DFT results

* (103)-oriented tetragonal Cu1 Nb5 surface (#123): r2SCAN surface energy 2.2 J/m2
* (121)-oriented tetragonal Cd4 Mn1 Te5 surface (#82): r2SCAN+rVV10 surface energy 0.5 J/m2
* (1-20)-oriented trigonal Hf5 O36 Sr24 W1 surface (#147): r2SCAN surface energy 0.8 J/m2
* LiHf4N5 (I4/m), (001) surface: r2SCAN+rVV10 surface energy 1.8 J/m2
* orthorhombic CsSrI3 (cesium strontium iodide) (#63), (001) surface plane: r2SCAN surface energy 0.2 J/m2
* (011)-oriented orthorhombic palladium monogermanide surface: PBEsol surface energy 1.1 J/m2
* (110)-oriented monoclinic Br6 Gd1 Li3 surface (#5): r2SCAN+rVV10 surface energy 0.2 J/m2
* (111)-oriented monoclinic In8 O28 Si7 Sn1 surface (#8): r2SCAN surface energy 1.1 J/m2